Simulation summary

When MnSmSi [P4/nmm] is calculated with r²SCAN, the absorption cross section per unit volume of a small sphere in water from 400 to 700 nm is 15 μm²/μm³ and the absorption cross section per unit volume of a small sphere in water from 700 to 1350 nm is 4.2 μm²/μm³.
We ran r²SCAN on Zn4Sr3Ge2 [C2/m] and found that its absorption cross section per unit volume of a small sphere in water from 400 to 700 nm is 24 μm²/μm³ and its absorption cross section per unit volume of a small sphere in water from 700 to 1350 nm is 5.6 μm²/μm³.
When Al4GaPt3Ca2 [P-4m2] is calculated with r²SCAN, the absorption cross section per unit volume of a small sphere in water from 400 to 700 nm is 27 μm²/μm³ and the absorption cross section per unit volume of a small sphere in water from 700 to 1350 nm is 4.1 μm²/μm³.
We ran r2SCAN+rVV10 on Bi2In2Pd3 [R-3m] and found that its absorption cross section per unit volume of a small sphere in water from 400 to 700 nm is 19 μm²/μm³ and its absorption cross section per unit volume of a small sphere in water from 700 to 1350 nm is 5.2 μm²/μm³.
When Zn2Ni3V [P4/mmm] is calculated with r²SCAN, the absorption cross section per unit volume of a small sphere in water from 400 to 700 nm is 15 μm²/μm³ and the absorption cross section per unit volume of a small sphere in water from 700 to 1350 nm is 4.3 μm²/μm³.
When SnFeMnTi [F-43m] is calculated with r²SCAN, the absorption cross section per unit volume of a small sphere in water from 400 to 700 nm is 14 μm²/μm³ and the absorption cross section per unit volume of a small sphere in water from 700 to 1350 nm is 4.7 μm²/μm³.
When Bi4Pd4Ba3 [Pmmm] is calculated with r2SCAN+rVV10, the absorption cross section per unit volume of a small sphere in water from 400 to 700 nm is 18 μm²/μm³ and the absorption cross section per unit volume of a small sphere in water from 700 to 1350 nm is 8.1 μm²/μm³.
We ran r²SCAN on Zr2Te [C2/m] and found that its absorption cross section per unit volume of a small sphere in water from 400 to 700 nm is 13 μm²/μm³ and its absorption cross section per unit volume of a small sphere in water from 700 to 1350 nm is 4.4 μm²/μm³.
We ran r²SCAN on AlTi5Sb3 [P63/mcm] and found that its absorption cross section per unit volume of a small sphere in water from 400 to 700 nm is 16 μm²/μm³ and its absorption cross section per unit volume of a small sphere in water from 700 to 1350 nm is 5.3 μm²/μm³.
We ran r²SCAN on AlHf4C2 [Cmcm] and found that its absorption cross section per unit volume of a small sphere in water from 400 to 700 nm is 14 μm²/μm³ and its absorption cross section per unit volume of a small sphere in water from 700 to 1350 nm is 6.8 μm²/μm³.
We ran r²SCAN on Ti3C2 MXene [P63/mmc] and found that its absorption cross section per unit volume of a small sphere in water from 400 to 700 nm is 14 μm²/μm³ and its absorption cross section per unit volume of a small sphere in water from 700 to 1350 nm is 5.3 μm²/μm³.
When Pd12Cu3Ag [P4/mmm] is calculated with r²SCAN, the absorption cross section per unit volume of a small sphere in water from 400 to 700 nm is 17 μm²/μm³ and the absorption cross section per unit volume of a small sphere in water from 700 to 1350 nm is 3.6 μm²/μm³.